VMnCrAlO6 in R3, no. 146 was studied in PBE+U, where its maximum site-projected spin moment equals 4.450 μB.
Within DFT-PBEsol, IrPtSi2 in Pmc2_1, no. 26 is found to have a density of states within about 0.2 eV of the Fermi energy of 0.146 states/eV per atom.